{"compound": "HfPt8", "space_group": "I4/mmm", "system": "(4 1 1) face", "method": "r2SCAN+rVV10", "surface energy [J/m2]": 2.41}
{"compound": "Ba3Pt2O7", "space_group": "Cc", "method": "r²SCAN", "bulk modulus [GPa]": 81}
{"compound": "sulvanite-type Cu3VTe4", "space_group": "P-43m", "method": "AMSET (on r2SCAN's bands)", "mobility of electrons in the photodiode [cm²/(V s)]": 26.9, "mobility of holes in the photodiode [cm²/(V s)]": 325.5}
{"compound": "Ag2BeSiTe4", "space_group": "I-4", "method": "DD-r2SCANH with spin-orbit coupling", "excess of the least direct gap over the band gap by DD-r2SCANH [eV]": 0.18}
{"compound": "C-type FeP3O9", "system": "(1 1 0) face", "method": "r2SCAN+U", "remark": "perhaps lowered by a distortion", "surface energy [J/m2]": 1.10}
{"compound": "Mg2CrGa3", "space_group": "Cmcm", "method": "r²SCAN", "density [g/cm³]": 4.99, "energy above competing phases [meV/atom]": -28, "cohesive energy [eV/atom]": 2.75, "states at Fermi level [per eV per atom]": 0.26}
{"compound": "Ag2HgGeSe4", "space_group": "I-4", "method": "r2SCAN+rVV10", "density [g/cm³]": 6.39, "energy above competing phases [meV/atom]": 16, "cohesive energy [eV/atom]": 2.97}
{"compound": "AgP3S6", "space_group": "P2/c", "method": "r²SCAN", "volume [Å³/atom]": 23.3}
{"compound": "Ba3Mn2O8", "space_group": "R-3m", "method": "r2SCAN+U", "remark": "without scattering by spins", "lattice thermal conductivity along a at 300 K by the Boltzmann equation in r2SCAN+U [W/(m K)]": 0.93, "lattice thermal conductivity along b at 300 K by the Boltzmann equation in r2SCAN+U [W/(m K)]": 0.93, "lattice thermal conductivity along c at 300 K by the Boltzmann equation in r2SCAN+U [W/(m K)]": 1.10, "lattice thermal conductivity in its best direction at 300 K by the Boltzmann equation in r2SCAN+U [W/(m K)]": 1.10, "mean lattice thermal conductivity with one isotope of each element at 300 K by the Boltzmann equation in r2SCAN+U [W/(m K)]": 0.98}
{"compound": "Nb3C", "space_group": "C2221", "system": "no spin", "method": "r²SCAN", "formation energy [eV/atom]": -0.34}
{"compound": "CaNb2O4", "space_group": "Pbcm", "method": "HSE06", "formation energy [eV/atom]": -2.77}
{"compound": "Mg3ZnO4", "space_group": "Pm-3m", "method": "r²SCAN", "lattice thermal conductivity in its best direction at 300 K by the Boltzmann equation in r2SCAN [W/(m K)]": 22.95}
{"compound": "Ca2NiSi", "space_group": "Pnma", "method": "r²SCAN", "mean absorption of a small sphere in water from 400 to 700 nm [μm² per μm³]": 21.4}
{"compound": "YAlGeO5", "space_group": "Pbam", "method": "r²SCAN", "shear modulus [GPa]": 107, "Young's modulus [GPa]": 273}
{"compound": "Y3CoO6", "space_group": "Cmc21", "system": "(2 2 1) face", "method": "r²SCAN", "remark": "may be polar", "surface energy [J/m2]": 1.05}
{"compound": "Hf5Ru3", "space_group": "P4/mmm", "system": "(1 0 4) face", "method": "r²SCAN", "work function [eV]": 4.42}